DFT results

## a-InGaZnO (In:Ga:Zn = 4:2:3), O atom (bonded to 2 In and 1 Ga; 2.62 Å from the defect) at an O vacancy holding two H (charge +2; as one H on metal and a hydroxyl; the missing O was bonded to 3 In; nearest metals In at 2.1 Å, In at 2.5 Å, Zn at 2.8 Å, In at 2.9 Å and Zn at 3.4 Å)
DFT (r2SCAN) results
remark: such values missed their lab check; a learned potential made the glass
¹⁷O NMR quadrupolar coupling parameter C_Q: 5.67 MHz
electric-field-gradient (EFG) asymmetry η: 0.69

## an N dangling bond (backed by three Ga) near the interface of Al2SiO5 on GaN(0001), 1.3 Å into the GaN from interface 2, the N face, (000-1), of GaN against Al2SiO5
hybrid DFT (HSE06) results
remark: one site in one model; shallow levels aren't counted
preferred charge state in the p-type limit (Fermi level at the GaN VBM): 0.00 e
equilibrium charge state with EF at the conduction band edge of GaN: -1 e

## gaseous Rh(Me-amd)(C2H4)2, Me-amd: N,N'-dimethylacetamidinato
PBE0-D3(BJ) results
r(Rh-N) between the central atom and the ligand: 2.068 Å
shortest Rh-C distance, centre to ligand: 2.105 Å
longest Rh–C distance from central atom to ligand: 2.109 Å
intrinsic atomic orbital (IAO) charge of the central Rh atom: 0.65 e
net Bader charge on the Rh center: 0.64 e

## the gas-phase dissociative electron attachment e⁻ + ScI2 → ScI + I⁻
r2SCAN-D4//ωB97X-D3(BJ) results
remark: not checked against measurements; a ground state's spin is unsure
0 K thermochemical threshold energy: 0.52 eV

## conversion of CH₃COOH and Si(OH)₃(OSiH₃) to Si(OH)₃(OC(O)(CH₃)) and SiH₃(OH) in aqueous medium, 1 mol dm⁻³ in pure water, undissociated forms, no explicit solvent
DLPNO-CCSD(T)/CBS//B3LYP-D4 plus ωB97M-V/SMD solvation results
remark: checked against only a few measurements
ΔG of reaction (25 °C): 29.7 kJ mol⁻¹

## the reaction SiCl2N(CH3)2* → N(CH3)2* + SiCl2* on Si-terminated TaSi2(10-12)
rev-vdW-DF2 results
remark: this method missed its lab check; the barrier may be far too high, as the path may not begin at the reactant's lowest pose
Ea from the adsorbed reactant: 0.87 eV

## a-InGaZnO (In:Ga:Zn = 1:3:2), O atom (of a hydroxyl; neighbours Zn at 2.08 Å (which has 5 O), In at 2.27 Å (6 O), In at 2.32 Å (6 O); H at 0.971 Å; 0.97 Å from the defect) at interstitial H (charge +1; as a hydroxyl; nearest metals Zn at 2.4 Å, In at 2.5 Å, In at 2.8 Å, Ga at 2.9 Å and Zn at 2.9 Å), broadened by 1 eV, energy scale aligned to the experimental peak of ZnO
r2SCAN with a full core hole results
remark: such values missed their lab check; a learned potential made the glass
oxygen K-edge photoabsorption onset (defined by σ reaching 0.25 Mb): 533.38 eV
O K-edge absorption centroid position in the 528–548 eV window: 539.06 eV
E_peak (O K-edge XAS, peak 1 of 2): 534.8 eV
energy position of oxygen K-edge XANES peak 2 of 2: 539.1 eV

## bare surface of amorphous HfO₂, reaction Hf(NMe2)4 → Hf(NMe2)3* + NMe2* (dissociative adsorption), lateral cell size 1.19 nm²
r2SCAN+rVV10 results
remark: one patch of a glass that a learned potential made; the saddle covers only a later part of the step; the saddle may be that of another motion; charges from the smooth valence density
Bader charge QB (reacting O, TS): -1.32 e
Bader charge QB (reacting N, TS): -1.28 e

## elementary step SiHI* → SiH* + I* on the Ni-terminated (100) surface of δ-Ni₂Si (axes b < a < c)
r2SCAN+rVV10//rev-vdW-DF2 results
remark: the same calculation in rev-vdW-DF2 missed its lab check
Ea from the adsorbed reactant: 0.39 eV

## gas-phase electron-impact dissociative ionization SbHBr₂ + e⁻ → Br⁺ + SbHBr + 2e⁻
B2GP-PLYP-D3(BJ)//ωB97X-D3(BJ) results
remark: not checked against measurements
0 K thermochemical threshold energy: 14.38 eV

## elementary step CHNH* → CNH* + H* at the Hf/N-terminated (100) surface of HfN
rev-vdW-DF2 results
C-H bond length in the transition state (breaking bond): 1.67 Å
transition-state imaginary-mode wavenumber with immobile slab atoms, sign dropped: 648 cm^-1
net atomic Bader charges summed over the adsorbate in the transition state: -1.32 e
zero-point energy correction to the forward activation energy: -0.16 eV

## vapor-phase Ir(NH₂)₂ splitting into neutral Ir(NH₂) and NH₂ fragments
r2SCAN-D4//ωB97X-D3(BJ) results
remark: not checked against measurements
BDE(0 K): 3.68 eV

## wurtzite AlN in P6₃mc, no. 186, Ni interstitial, electrically neutral
DFT (r2SCAN) results
Ni–N distance to the 3 nearest N neighbors: 1.94 Å
stretching force constant between nickel and each of its 3 nearest nitrogen atoms: 9.1 eV/Å²
Ni–Al distance to the 3 nearest Al neighbors: 2.17 Å
stretching force constant between nickel and each of its 3 nearest aluminum atoms: 8.7 eV/Å²
d(Ni–Al) for the 4th–6th nearest Al atoms: 2.39 Å
bond-stretching force constant k between Ni and its 4th through 6th closest Al atoms: 3.4 eV/Å²

## initially bare Si0.5Ge0.5(100), with buckled dimers (p(2×2)), after adsorbing 6.5 F per nm², reaction F(g) → F(surface), A = 1.23 nm² per surface cell
RPBE//r2SCAN+rVV10 results
remark: r2SCAN+rVV10 missed its lab check on metals; a rebuilt layer, which a real surface needn't reach; one random arrangement of the alloy
average reaction energy from zero to this coverage: -5.01 eV

## a free-standing (001) film of 6 cation layers cut from tetragonal (P42/nmc) Hf0.5Zr0.5O2, indexed on a 3.6 × 3.6 × 5.2 Å cell, Hf and Zr in alternate planes, with 1 NH3 taken up on each face per 26 Å² cell
r2SCAN+rVV10 results
remark: not checked against measurements; the film left that phase as it relaxed, and what it became depends on the search
surface excess stress per side of the slab, parallel to the 5.06 Å cell axis (negative if compressive): -3.60 N/m
excess stress per surface transverse to the 5.06 Å cell edge (positive values tensile): -2.21 N/m
absolute in-plane excess shear stress per surface parallel to the 5.06 Å cell edge: 4.72 N/m

## one H substituting for O in amorphous In-Ga-Zn oxide (In:Ga:Zn = 1:3:6), defect of charge -1, H–Ga/Zn/Zn bond distances 1.78/1.88/1.95 Å, distance from H to the closest O atom 2.68 Å
DFT (r2SCAN) results
remark: a learned potential made the glass; this method's wavenumbers just missed their lab check
frequency of the highest harmonic H mode: 1209 cm^-1
Bader charge on H: -0.50 e

## amorphous TiO₂ film surface with an areal OH density of 4.1/nm², tetrakis(dimethylamido)hafnium adsorbed on a full inhibitor layer of bis(dimethylamino)dimethylsilane (bound by SiMe2(NMe2)2 + H* → SiC4H12N* + C2H7N; 2.0 per nm²), less one molecule per cell,, surface cell area 1.46 nm², p = 10 Pa
transition-state theory on r2SCAN+rVV10 results
remark: not checked against measurements; one patch of a glass that a learned potential made; with estimated vibrations
common logarithm of the fraction of sites occupied by the intact molecule at equilibrium at 250 °C, disregarding reactions: -0.3

## RhAl(110) slab with one O atom substituted at the Rh site 2.3 Å below its Al/Rh-terminated surface, off-site relaxation of O
rev-vdW-DF2 results
remark: this method missed its lab check on pure metals; metastable, as the impurity lies over 1 eV lower away from the site; reference state: run without spin, though it may be magnetic
solute segregation energy (zero at the corresponding site 4.3 Å deep, negative where this site is more stable): -0.45 eV

## GaAs in F-43m, no. 216, C substituting for As at the As core of a 30° Shockley partial, Burgers vector 1/6⟨112⟩, line along ⟨110⟩, glide plane (111), core structure: glide set, with its core atoms paired along the line, one defect per 16.0 Å of line
HSE06 on r2SCAN geometries results
remark: not checked against measurements
lowest-formation-energy charge state in the dislocation core, EF at midgap: -1 e
most stable charge state in the bulk with the Fermi level at mid-gap: -1 e

## the reaction SiH2OC(CH3)(CHC(CH3)(O))* → SiHOC(CH3)(CHC(CH3)(O))* + H* on Ni(111)
harmonic transition-state theory on r2SCAN+rVV10//rev-vdW-DF2 results
remark: the same calculation in rev-vdW-DF2 missed its lab check on barriers
base-10 logarithm of the forward reaction rate constant in s⁻¹ at 200 °C: 13.0
base-10 logarithm of the forward reaction rate constant in s⁻¹ at 300 °C: 13.1
base-10 logarithm of the forward reaction rate constant in s⁻¹ at 400 °C: 13.1
log10 of the reverse rate coefficient in s⁻¹ per surface site at 300 °C, for unit coverages of the reacting species: 9.7

## gas-phase dissociative electron attachment e⁻ + BHMeCl → BMeCl + H⁻
ωB97M-V//ωB97X-D3(BJ) results
remark: not checked against measurements
0 K thermochemical threshold energy: 3.72 eV

## amorphous SiO2 with 4.1 OH per nm², band of the Si-Cl stretch of Cl bonded to Si (mixed with the skeletal bend at Si bonded to two C, Cl and O; one mode per cell) at the reacting site after the step O-H* + SiMe3Cl → O-SiMe2Cl* + CH4, 1.5 nm² cell
DFT-PBEsol results
remark: not checked against measurements; one small patch, and a learned potential made the glass; the product may have lower forms; less sure, as it couples to atoms that were held
IIR per cell (E ⊥ surface): 1.1 km/mol

## 4H-SiC in P63mc, interstitial C next to interstitial H, 4H polytype, charge 0, spin 1/2, about Cs symmetry, nucleus: Si with 4 C at 1.77 to 1.89 Å, 1.77 Å from the atom with the most spin
DD-PBE0 on HSE06 geometries results
N↑ − N↓ in the atom's Voronoi cell: 0.010 electrons

## C in Fd-3m, no. 227, vacancy–Ge defect pair (V_C–Ge_C), lowest-energy configuration for each charge state
DFT (r2SCAN) results
relaxation volume ΔV_rel of the 0 charge state: 5.3 Å^3
strain derivative of the formation energy in charge state 0 under tensile biaxial strain in the (001) plane: -266 meV/%
strain derivative of the defect formation energy for uniaxial stress along [110] (tensile strain positive), charge state 0, minimum over defect orientations: -277 meV/%
strain derivative of the defect formation energy for uniaxial stress along [110] (tensile strain positive), charge state 0, maximum over defect orientations: 14 meV/%

## the gas-phase dissociative electron attachment e⁻ + Sn(SMe)4 → Sn(SMe)3 + SMe⁻
PBE0-D3(BJ)//ωB97X-D3(BJ) results
remark: not checked against measurements
0 K thermochemical threshold energy: 1.03 eV

## Br-exchanged Si(100)-(2×1):H (one H per dimer atom) with 1.7 H per nm² converted to Br, removal of one surface atom as SiBr2(g), A = 1.18 nm² per surface cell
r2SCAN+rVV10 results
remark: not checked against measurements; an upper bound
energy cost of removal at the easiest site found, with any ligands abstracted from the surface: 5.93 eV

## hydrogenated amorphous carbon (a-C:H) with 36% H (modelled as C96H54), one Kr atom, at one cell's bottleneck, centred 1.64 Å from the nearest atom of the undisturbed glass, closest contact Kr to H 2.14 Å
r2SCAN+rVV10 results
remark: the glass is a bond-switching model
jump distance: 5.6 Å
maximum net host-atom displacement Δr_max for the jump: 0.6 Å
ΔE‡ for that one hop from the shallower to the deeper site (coarser settings): 1.77 eV
activation energy for that single hop out of the deeper well (coarser computational settings): 2.79 eV

## Ge(001)-(2×1), bare except at the reaction site, reaction GeH2* → Ge* + H2(g) (elimination from an adsorbed fragment; the group's H leaves with one of its own H atoms) bridging the two atoms of one dimer (Ge and Ge), lateral cell area of 2.56 nm²
transition-state theory on r2SCAN+rVV10 results
remark: not checked against measurements; the surface rearranged as it relaxed
common logarithm of the reaction rate constant over the barrier (s⁻¹) at T = 300 °C: 4.0
common logarithm of the reaction rate constant over the barrier (s⁻¹) at T = 400 °C: 5.4
common logarithm of the reaction rate constant over the barrier (s⁻¹) at T = 500 °C: 6.4

## clean W(110), reaction [C6H5N]H* + HfCp2Me2 → [C6H5N]Hf(C5H5)2Me* + CH4 (HfCp2Me2 = bis(cyclopentadienyl)dimethylhafnium) at a full inhibitor layer of aniline (bound by aniline → C6H6N* + ½ H2; 2.0 per nm²), surface cell area 1.48 nm², p = 10 Pa
transition-state theory on rev-vdW-DF2//r2SCAN+rVV10 results
remark: not checked against measurements; with estimated vibrations
Arrhenius parameter Ea for the rate constant from the adsorbed state at 250 °C: 0.65 eV
log10 k_fwd (k_fwd in s⁻¹, adsorbed reactant) at 250 °C: 3.8
log10 of the reverse rate constant in s⁻¹ at 250 °C: -5.9
log10 of the desorption rate constant of the gaseous product in s⁻¹ at 250 °C: 12.7
log10 of the reactive sticking probability at 250 °C: -7.1

## isolated B⁰–Rh⁰ atom pair, lowest-energy spin-unrestricted solution found
scalar-relativistic r2SCAN results
mean-square total spin ⟨S²⟩ at a distance of 0.4 Å: 0.00
mean-square total spin ⟨S²⟩ at a distance of 0.45 Å: 0.00
mean-square total spin ⟨S²⟩ at a distance of 0.5 Å: 0.00
mean-square total spin ⟨S²⟩ at a distance of 0.6 Å: 0.00
mean-square total spin ⟨S²⟩ at a distance of 0.7 Å: 0.52
mean-square total spin ⟨S²⟩ at a distance of 0.8 Å: 0.59

## C15 Laves phase V₂Ta, r2SCAN-optimized geometry
PBEsol + Boltzmann transport with a constant mean free path results
remark: the same calculation in r2SCAN missed its lab check
apparent carrier concentration from the magnitude of the mean Hall coefficient at 295 K: 2.22 ×10²² cm⁻³
carrier Hall mobility normalised to a mean free path of 1 nm at 295 K: 3.12 cm²/(V s)

## clean TiN (100) facet, bis(cyclopentadienyl)dimethylhafnium adsorbed, slab cell with a surface area of 1.16 nm²
rev-vdW-DF2//r2SCAN+rVV10 results
remark: not checked against measurements
non-dissociative adsorption energy (negative if bound): -0.80 eV